Computed values

| Compound | Space group | System | Functional | Remark | Result |
|---|---|---|---|---|---|
| ordered Ga0.125Al0.875N | Cm | point defect As_Al, chemically ordered alloy, 2a site, 4 N neighbors, mean bond length 1.90 Å | r2SCAN meta-GGA | - | Bader charge of the As atom (defect charge +2) 2.23 e; Bader charge of the As atom (defect charge 0) 1.30 e; Bader charge of the As atom (defect charge -1) 0.72 e; Bader charge of the As atom (defect charge -2) 0.17 e |
| low-density a-InGaZnO4 (ρ = 5.24 g/cm³) | - | O atom (neighbours Ga at 1.87 Å (which has 3 O), In at 2.11 Å (4 O), In at 2.22 Å (4 O); 2.26 Å from the defect) at an O vacancy holding one H (charge +1; as H on metal; the missing O was bonded to 1 In, 1 Ga and 1 Zn; nearest metals Ga at 1.6 Å, Zn at 2.1 Å, In at 2.5 Å, Zn at 3.0 Å and In at 3.6 Å) | HSE06 on r²SCAN geometries | such values missed their lab check; a learned potential made the glass; the sign means little, as η is near 1 | quadrupole coupling C_Q of ¹⁷O -3.88 MHz; field-gradient asymmetry η 0.96 |
| amorphous In-Ga-O with In:Ga = 2:1 | - | Ga atom (bonded to 5 O at 1.90 to 2.23 Å), undefected host, quenched structure no. 2 | r2SCAN meta-GGA | such values missed their lab check; a learned potential made the glass | quadrupole coupling C_Q of ⁷¹Ga 9.5 MHz; field-gradient asymmetry η 0.70 |
| the gas-phase ligand exchange Ga(CH3)3 + Zn(C2H5)2 → Ga(C2H5)(CH3)2 + Zn(C2H5)(CH3) | - | - | ωB97X-D3(BJ) | - | reaction entropy at 298 K and 1 bar 13.7 J/(mol K); zero-point contribution to the reaction enthalpy -0.4 kJ/mol |
| isolated neutral Se–Nb atom pair | - | ΔE = E_pair − ΣE_atom, lowest electronic state identified | scalar-relativistic ωB97M-V | not checked against measurements | interaction energy (0.7 Å apart) 660.1 eV; interaction energy (0.8 Å apart) 405.9 eV; interaction energy (0.9 Å apart) 259.9 eV; interaction energy (1 Å apart) 169.0 eV; interaction energy (1.1 Å apart) 110.5 eV; interaction energy (1.2 Å apart) 72.53 eV |
| surface dissociation step TiHF* + * → TiH* + F* on N/Ti-terminated TiN(100) | - | - | r²SCAN+rVV10//rev-vdW-DF2 | the same calculation in rev-vdW-DF2 missed its lab check | activation barrier from the adsorbed reactant 1.63 eV |
| amorphous Ga-Zn oxide (Ga:Zn = 2:1) | - | O atom (neighbours Ga at 1.89 Å (which has 3 O), Ga at 1.89 Å (4 O), Ga at 1.89 Å (3 O); 2.65 Å from the defect) at an O vacancy holding one H (charge 0; as H on metal; the missing O was bonded to 2 Ga and 1 Zn; nearest metals Zn at 1.9 Å, Ga at 2.0 Å, Ga at 2.5 Å, Ga at 2.7 Å and Ga at 3.2 Å) | LAK on r²SCAN geometries | not checked against measurements; a learned potential made the glass; this form is never the stable one in HSE06 | isotropic ¹⁷O hyperfine coupling -78.0 MHz; principal ¹⁷O hyperfine value (smallest in size) -61.0 MHz; principal ¹⁷O hyperfine value (middle in size) -62.0 MHz; principal ¹⁷O hyperfine value (largest in size) -111 MHz |
| amorphous In-Ga-Zn oxide (In:Ga:Zn = 1:1:4) | - | O atom (bonded to 2 Ga and 2 Zn; 2.75 Å from the defect) at an O vacancy holding one H (charge -1; as H on metal; the missing O was bonded to 2 Ga and 1 Zn; nearest metals Ga at 1.8 Å, Zn at 1.9 Å, Ga at 2.7 Å, Ga at 3.1 Å and Ga at 3.4 Å) | r2SCAN meta-GGA | such values missed their lab check; a learned potential made the glass; it may ionize in a larger cell; metals trap two of the electrons, and in HSE06 such forms are almost never as stable as charge +1 | quadrupole coupling C_Q of ¹⁷O 3.75 MHz; field-gradient asymmetry η 0.35 |
| adsorbate-free W (110) facet | - | Cl atom (bonded to 3 W of the surface; one of 3 alike) of reacted SiCl4 (split into ClSi (on W) and 3 × Cl (on W)), at a coverage of 0.88/nm² | RPBE ΔSCF on r²SCAN+rVV10 geometries | its lab check passed, but had no case like this; other products may be lower | core-level Cl 2p3/2 binding energy (from the Fermi level, calibrated to one measured line) 199.58 eV |
| hydroxylated ZrO2(-111) in the monoclinic phase, with 4.5 bridging OH/nm² | - | reaction Ru(tmm)(CO)3 → Ru(tmm)(CO)2* + CO (Ru(tmm)(CO)3 = tricarbonyl(trimethylenemethane)ruthenium) at a full inhibitor layer of butylphosphonic acid (bound by BuPO3H2 + OH* → PC4H10O3* + H2O; 4.5 per nm²), less one molecule per cell,, 1.33 nm² periodic slab, gas held at 10 Pa | transition-state theory on optB88-vdW//r²SCAN+rVV10 | not checked against measurements; a surface atom is drawn up, over an unknown barrier; from a constrained structure, not a true saddle; the final products' energy is unknown; the reference layer relaxed to a lower form; with estimated vibrations | log10 of the net rate per site in s⁻¹, ignoring competing reactions (150 °C) -66.8; log10 of the net rate per site in s⁻¹, ignoring competing reactions (250 °C) -54.2; log10 of the net rate per site in s⁻¹, ignoring competing reactions (350 °C) -45.6 |
| baddeleyite-type HfO2 | - | nearest-neighbor V_O–La_Hf pair, 3-fold Hf-coordinated O site, mean distance 2.08 Å, total magnetic moment 0 μB for q = -1 and 1 μB for q = -2 | HISS | such barriers missed their lab check, and real ones can be far lower | classical capture barrier from the configuration-coordinate curves (electron capture at charge -1) 0.08 eV; Marcus capture barrier (electron capture at charge -1) 0.08 eV |
| the reaction MoCl2* → MoCl* + Cl* on Mo(321) | - | - | RPBE//rev-vdW-DF2 | - | activation barrier from the adsorbed reactant 0.14 eV |